Calculated properties

Q: What does r²SCAN+rVV10 give for SrTiO3(001) (tetragonal, TiO2-terminated), bare before adsorption of 14.9 HCl per nm² (1.21 nm² cell) (remark: a rebuilt layer, which a real surface needn't reach)?
A: The mean Bader charge of lifted surface Ti bonded to 2 Cl from the added atoms, before modification is 2.29 e, the average Bader atomic charge after the modification, for lifted surface Ti bonded to 2 of the added Cl is 2.25 e, the average pre-modification Ti–O bond distance over the unbroken backbonds of lifted surface Ti coordinated to 2 added Cl is 1.929 Å and the average length of the remaining back bonds to O on the modified surface, for lifted surface Ti binding 2 added Cl is 1.943 Å.

Task: estimate the r2SCAN result for gallium interstitial migration in Ta2C (tantalum hemicarbide) (P-3m1) (remark: not checked against measurements).
Answer: migration energy in the (001) plane 3.48 eV, E_m (3D), upper bound 3.89 eV and solution energy at the highest saddle point, relative to bulk Ga 8.51 eV

Q: What does r2SCAN give for an added Si atom (bonded to 4 O at 1.62 to 1.66 Å; 3.2 Å into the orthorhombic Hf0.5Zr0.5O2 from the electrode's outer plane that the polarization points away from) at Si on Zr's site (3.2 Å into the orthorhombic Hf0.5Zr0.5O2 from the electrode's outer plane that the polarization points away from) in a stack of TiN(111)/orthorhombic Hf0.5Zr0.5O2/TiN(111) stack with 5.6 additional O atoms per nm² (remark: one small model of the interface; the oxide has a head-to-head domain wall)?
A: The net atomic charge of Si from Bader analysis of the ground state is 3.31 e and the on-site electron population difference, core-hole state minus ground state, in bands within ~1 eV of E_F is 0.05.

Task: estimate the one-shot HSE06 on r²SCAN+rVV10 orbitals and geometries result for a freestanding (111)-oriented Hf0.5Zr0.5O2 thin film 6 cation layers thick, cut from the ferroelectric orthorhombic Pca2_1 phase (polar axis c, Hf and Zr in alternate planes, 1×2 cell, with 2 × (OH⁻ added on the positive face and H⁺ added on the negative face), doped with 2 Y for Hf and 1 O vacancy per 91 Å² cell, dopants in the middle layers) (remark: not checked against measurements; sensitive to the arrangement of H; the k-mesh can miss a band edge).
Answer: ionization potential of the positively poled surface 7.32 eV, VBM depth below the vacuum level of the negative polar face 6.60 eV, EA (positive polar face) 2.58 eV, electron affinity (negative polarization face) 1.87 eV and calculated VBM–CBM gap (counting any surface states) 4.74 eV

Task: estimate the transition-state theory on r²SCAN+rVV10 result for the reaction Si-H* + VOCl3 → Si-VOCl2* + HCl (ligand exchange on a hydrogen-ended surface) on Si(100) (2×1) surface with two H per dimer, one on each dimer atom (1.18 nm² cell) (remark: not checked against measurements).
Answer: log10 of the surface reaction rate constant in s⁻¹, starting from the adsorbed state, at 300 °C 1.2 and log10 of the surface reaction rate constant in s⁻¹, starting from the adsorbed state, at 400 °C 2.9

Task: estimate the r²SCAN on HSE06 geometries result for the (C_{Si} + Zr_{Si}) complex in low quartz (silica) (charge +1, spin 1/2, about C1 symmetry, nucleus: Si with 4 O at 1.61 to 1.62 Å, 3.91 Å from the atom with the most spin) (remark: the isotropic part lacks core polarization).
Answer: isotropic hyperfine interaction with the ²⁹Si nucleus 1.63 MHz and b(²⁹Si) (A∥ = a + 2b) -0.24 MHz

Task: estimate the r²SCAN-D4/SMD//B3LYP-D4 result for the aqueous cleavage of the Si-Si bond of SiH2(NH2)-SiH3 (a cluster model of silicon-rich nitride) by HF2⁻ (3 further explicit waters, etchant at 1 mol/L, associative path) (remark: this method missed its lab check).
Answer: reactant-complex free energy at 25 °C, referenced to the free reactants 24.1 kJ/mol, ΔG of TS1 for Si-F bond formation at 25 °C with respect to the separate reactants 35.3 kJ/mol, Gibbs free energy at 25 °C of adduct intermediate Int1 referenced to the infinitely separated reactants -20.1 kJ/mol, ΔG_TS2 relative to the free reactants (Si-F bond forming, T = 25 °C) 6.1 kJ/mol, ΔG of the second intermediate vs. separated reactants (adduct, 25 °C) -19.6 kJ/mol and TS3 Gibbs energy relative to the reactant asymptote, Si-Si bond rupture, 25 °C 10.9 kJ/mol

Task: estimate the RPBE//r²SCAN+rVV10 result for the etch reaction SnF4(s) + N2H4(g) → SnF4(N2H4)(g) of periodic bulk crystal of SnF4 (I4/mmm) (remark: only r2SCAN+rVV10 has a lab check's verdict).
Answer: overall ΔE per removed atom -0.65 eV

Q: What does r²SCAN+rVV10 give for ZrCl4 adsorbed on fluorinated anatase TiO2(001) with 4.7 terminal F per nm² (coverage 0.78 per nm², intact) (remark: the real surface's reconstruction is left out)?
A: The E_def,surf is 3.75 eV, the E_def(adsorbate) is 4.67 eV, the interaction energy between the distorted adsorbate and distorted surface is -10.61 eV, the dispersion component of the adsorption energy from the nonlocal correlation functional is -0.86 eV, the change in zero-point vibrational energy on adsorption is 0.06 eV and the highest harmonic wavenumber of the adsorbate is 357 cm⁻¹.

Q: What does r2SCAN give for Ca on Y's site next to Ge on Y's site in cubic Y2O3 (Ia-3) (in its lowest form at each charge) (remark: not checked against measurements)?
A: The relaxation volume in charge state +1 with the Fermi level at the valence band maximum is -6.5 Å³ and the defect relaxation volume in charge state +1 at E_F = E_CBM is -2.2 Å³.

Task: estimate the r²SCAN on r²SCAN+rVV10 geometries result for the reaction Si-Si + H2S → Si-SH + H-Si of one molecule with one Si-Si bond in silicon (amorphous, hydrogenated, 10 at.% H, cell formula H12Si108) (mean over 3 typical bonds) (remark: the same calculation in r2SCAN+rVV10 missed its lab check on reaction energies; a learned potential made the glass; some cells of the glass have a lower form; many such bonds gave no path; at some sites the attacked bond doesn't fully break).
Answer: overall reaction energy from the free gas molecule and guest-free glass to the product (negative if downhill) 1.28 eV

Task: estimate the ωB97X-D3(BJ) result for the post-reaction complex for the gas-phase ligand metathesis RhCl(PF3)2 + Al(C2H5)3 → Rh(C2H5)(PF3)2 + Al(C2H5)2Cl (singlet).
Answer: d(Rh–Cl) for the bond broken by the reaction 3.74 Å, Mayer bond index of the Rh-Cl bond that the reaction cleaves 0.00, d(Al–C) for the bond broken by the reaction 3.11 Å, Mayer bond index of the Al-C bond that the reaction cleaves 0.04, distance between the Rh and C atoms that become bonded in the reaction 2.10 Å and bond order (Mayer) of the Rh–C bond formed on going from reactants to products 0.88

Task: estimate the TASK result for an O vacancy with added N near the interface of amorphous SiO2 on β-Ga2O3(-201) (1.0 Å into the β-Ga2O3 from interface 1) (remark: one site in one model; a metastable level in HSE06; includes a wider rearrangement of the stack; the same calculation in HSE06 missed its lab check).
Answer: Fermi-level position of the +2/+1 charge-state crossover above the β-Ga2O3 VBM 1.06 eV and Fermi-level position of the +1/0 charge-state crossover above the β-Ga2O3 VBM 0.03 eV

Q: What does r2SCAN give for the In_As point defect near the HfO2/In-terminated InAs(001) heterointerface (8.2 Å into the InAs from interface 1, the upper cation-terminated (001) face of InAs against HfO2, at a site bonded to 4 In, Fermi level at the VBM of InAs, against tetragonal In and grey As) (remark: one site in one model; not checked against measurements)?
A: The ΔE_f, charge state +1 is 2.33 eV, the ΔE_f, charge state 0 is 2.39 eV, the ΔE_f, charge state -1 is 2.76 eV and the ΔE_f, charge state -2 is 3.46 eV.

Q: What does HSE06 on r²SCAN geometries give for a Ga atom (with a share of the trapped electrons; neighbours O at 1.86, 1.94 and 1.95 Å; nearest metal Ga at 2.53 Å; 1.42 Å from the defect) at an O vacancy with one H 2.6 Å away (charge -1; as H on metal; the missing O was bonded to 3 Ga; the metals nearest to the vacant site are Ga at 1.4 Å, Ga at 1.6 Å, Ga at 2.2 Å, Ga at 3.4 Å and Zn at 3.4 Å) in Ga-Zn-O in the amorphous phase (Ga:Zn at. ratio 2:1) (remark: such values missed their lab check; a learned potential made the glass; metals trap two of the electrons)?
A: The ⁷¹Ga C_Q is -25.0 MHz and the EFG tensor asymmetry is 0.59.

Q: What does HSE06 on r²SCAN+rVV10 geometries give for strontium-doped HfO2, monoclinic P21/c polymorph, 3.12% cation-site substitution, 1.56% of O sites vacant as compensation (clamped to the polar phase's (001) plane at +2% biaxial strain, in its own lowest orientation, one quasi-random Hf31SrO63 cell) (remark: not checked against measurements)?
A: The ΔE_HOMO relative to the polar Pca2_1 film, aligned at the anions is 0.02 eV and the conduction band minimum relative to that of the polar Pca21 film (aligned at the anions) is 0.30 eV.

Q: What does HSE06 ΔSCF on r²SCAN geometries give for a Zn atom (neighbours O at 1.94, 1.97 and 2.02 Å; H at 1.68 Å; nearest metal Zn at 2.94 Å; 1.68 Å from the defect) at an O vacancy holding one H (charge +1; as H on metal; the missing O was bonded to 2 In and 2 Zn; nearest metals Zn at 1.9 Å, In at 2.3 Å, Zn at 2.6 Å, In at 2.7 Å and Zn at 3.1 Å) in amorphous In-Zn oxide (In:Zn = 1:2) (remark: not checked against measurements; a learned potential made the glass; without the cell's charged background, about 0.2 eV higher per unit of positive charge)?
A: The zinc 2p core-level binding energy minus its mean value in the film without defects is 0.49 eV.

Task: estimate the PBEsol on HSE06 geometries result for the (Cl_{O} + La_{Al}) complex in alpha-aluminum oxide (R-3c) (charge 0, spin 1/2, about C1 symmetry, nucleus: Al with 6 O at 1.85 to 2.11 Å, 2.95 Å from the atom with the most spin) (remark: this charge is never the stable one; the isotropic part lacks core polarization).
Answer: isotropic ²⁷Al HFCC 445 MHz and ²⁷Al anisotropic hyperfine constant b (A∥ = a + 2b) 9.29 MHz

Q: What does LAK on r²SCAN geometries give for BP (F-43m) with Te on 3.12% of the P sites (1.3×10²¹ cm⁻³) (periodic array of neutral dopants, at the undoped r2SCAN lattice, no spin-orbit coupling) (remark: not checked against measurements)?
A: The number of conduction electrons per impurity atom is 1.

Task: estimate the ωB97M-V/SMD//B3LYP-D4 result for the aqueous cleavage of the In-O bond of In(OH)2(H2O)-OZn(OH)(H2O)2 (a cluster model of an oxide of In, Ga, Zn or Sn, such as IGZO or ITO) by acid hydrolysis with H3O⁺ (3 further explicit waters, etchant at 1 mol/L, hydrolysis) (remark: this method missed its lab check; includes the metal's uptake of water; the metal may hold too few waters; forms with a further bridge, which can be much lower, were left out).
Answer: ΔE_el(separated reactants → reactant complex) -136.9 kJ/mol and electronic energy of the transition state relative to the separated reactants (In-O breaks and H transfer) -100.7 kJ/mol

Q: What does r²SCAN with HSE06 band edges give for Ca_{In} in ZnInGaO4 (indium gallium zinc oxide) (R3m) (in the growth that favours it most, with chemical potentials relative to the elements of -5.47 eV for Ca and -2.98 eV for In) (remark: not checked against measurements)?
A: The energy of formation for net charge +1 with the electron chemical potential at the VBM is 2.03 eV.

Q: What does PBEsol on rescaled r²SCAN geometries give for the Cl-O pair (Cl off-centre on a vacant Ir site and O off-centre on a vacant Ir site) in Ir (Fm-3m) (108-site supercell) (remark: not checked against measurements; may include binding to the vacancies beside the guests; the two sharing one site, which wasn't tried, may be lower; the interaction reaches far, so further shells and periodic images may matter; only an order of magnitude, with no vibrational entropy)?
A: The log10 of the equilibrium association constant K = [XY]/([X][Y]) in dilute solution at 100 °C (pair and free-solute concentrations per host atom) is 23.1 and the log10 of the equilibrium association constant K = [XY]/([X][Y]) in dilute solution at 400 °C (pair and free-solute concentrations per host atom) is 12.6.

Task: estimate the r2SCAN result for an O atom (neighbours In at 2.12 Å (which has 6 O), In at 2.15 Å (4 O), In at 2.22 Å (6 O), In at 2.33 Å (5 O); 2.38 Å from the defect) at an O vacancy (charge 0; the missing O was bonded to 4 In; nearest metals In at 1.6 Å, In at 1.9 Å, In at 2.0 Å, In at 2.7 Å and In at 3.6 Å) in amorphous indium gallium zinc oxide with an atomic ratio of In:Ga:Zn = 4:1:1 (remark: such values missed their lab check; a learned potential made the glass).
Answer: ¹⁷O quadrupole coupling C_Q (eQV_zz/h) 2.55 MHz and EFG tensor asymmetry 0.60

Task: estimate the CCSD(T)//ωB97X-D3(BJ) result for the gas-phase dissociative ionization e⁻ + Mo(MeCp)(CO) → Mo(MeCp) + CO⁺ + 2 e⁻ (remark: not checked against measurements; some of this molecule's thresholds have a large triples correction; a ground state's spin is unsure).
Answer: thermodynamic threshold energy at 0 K 16.35 eV

Task: estimate the r²SCAN ΔSCF on r²SCAN+rVV10 geometries result for a surface Zn atom (bonded to 3 O, and to O of the adsorbate; 1.4 Å below the adsorbate-free surface's top heavy atom; one of 2 alike) beside the adsorbed product of the step OH* + HCOOH → O2CH* + H2O on hydroxylated wurtzite ZnO(0001) with a bridging OH density of 5.6 × 10¹⁴ cm⁻² (coverage 0.92 per nm²) (remark: the slab has an unscreened polarization field; the slab's own field lowers the top's lines by roughly 0.2 eV against the substrate's; the product may have lower forms).
Answer: XPS chemical shift of Zn 2p3/2 from the substrate component 0.19 eV and initial-state term of ΔE_B(Zn 2p3/2) relative to the substrate line 0.01 eV

Q: What does HSE06 give for Ba on Hf's site next to F on O's site in monoclinic HfO2 (P21/c) (on the O site with 3 Hf neighbours at a mean 2.08 Å, net spin 1 μB at charge +2 and 0 μB at charge +1) (remark: the host also self-traps holes; from an extrapolated curve; such barriers missed their lab check, and real ones can be far lower)?
A: The classical hole-capture energy barrier from the crossing of the configuration-coordinate curves, initial charge +1 is 0.09 eV and the nonradiative hole capture barrier in the Marcus approximation, charge state +1 before capture is 0.11 eV.

Q: What does r²SCAN-D4/SMD//B3LYP-D4 give for the aqueous cleavage of the Si-O bond of SiF3-OHf(OH)3 (a cluster model of a silicate of Hf) by water (3 further explicit waters, in pure water, an alternative to the lowest path found, associative path) (remark: this method missed its lab check; the metal has fewer neighbors than in many solids, so may react far more easily than its film; the metal may hold too few waters; forms with a further bridge, which can be much lower, were left out)?
A: The ΔG‡ at 25 °C (maximum rise in G from the reactants or any prior minimum) is 42.1 kJ/mol.

Q: What does optB86b-vdW on r²SCAN geometries give for W migration by the vacancy mechanism in OsAl (Pm-3m) (starting from W on Os's site and a vacancy of Os, whose lowest pair has W moved to Al's site) (remark: not checked against measurements; an upper bound; activation energies built on it missed their lab check)?
A: The E_m (3D) is 3.35 eV and the highest transition-state energy among the impurity hops, referenced to the ground-state impurity–vacancy complex is 2.33 eV.

Q: What does LAK on r²SCAN geometries give for an O atom (bonded to 1 In and 2 Zn; to 2 In and 2 Zn without the defect; 2.34 Å from the defect) at an O vacancy (charge +2; the missing O was bonded to 1 In and 2 Zn; nearest metals In at 2.1 Å, Zn at 2.3 Å, Zn at 2.4 Å, Zn at 3.1 Å and Zn at 3.1 Å) in In-Zn-O in the amorphous phase (In:Zn at. ratio 1:5) (remark: such values missed their lab check; a learned potential made the glass)?
A: The ¹⁷O quadrupole coupling C_Q (eQV_zz/h) is 3.92 MHz.

Task: estimate the HSE06 on r²SCAN geometries result for a Zn atom (bonded to 4 O at 1.94 to 2.02 Å) in amorphous indium gallium zinc oxide with an atomic ratio of In:Ga:Zn = 2:1:3 (defect-free, quenched sample 3) (remark: such values missed their lab check; a learned potential made the glass).
Answer: ⁶⁷Zn NQCC (C_Q) 21.4 MHz

Q: What does rev-vdW-DF2//r²SCAN+rVV10 give for the reaction N(surface) + 3 HF(g) → 3 F(surface) + NH3(g) on initially bare GaN(10-10), after replacing 6.1 N per nm² by 3 F each (0.99 nm² cell) (remark: not checked against measurements; a rebuilt layer, which a real surface needn't reach)?
A: The ΔE_r averaged over coverage from 0 to this value is -2.82 eV and the mean differential reaction energy over the coverage step from 4.1 per nm² to this coverage is -2.13 eV.

Task: estimate the rev-vdW-DF2 result for Co_5/β-Si3N4(10-10), NH2 density 4.5 nm⁻², NH density 4.5 nm⁻² (unreacted with the surface) (remark: the same calculation in r2SCAN+rVV10 missed its lab check; may include a change of the surface itself; rests on an intact structure that is metastable against reacting with the surface; the flat form isn't level).
Answer: ΔE(upright or heaped − flat-lying) -1.12 eV